Simulation summary

formula  symmetry  functional  calculated least direct gap [eV]  quasiparticle weight at valence top  quasiparticle weight at conduction bottom  calculated band gap with spin-orbit coupling [eV]  calculated least direct gap with spin-orbit coupling [eV]
Ga2 Mg2 S3 Te2  P-3m1, trigonal  GW (G0W0 from r2SCAN)  3.32  0.78  0.80  2.24  3.07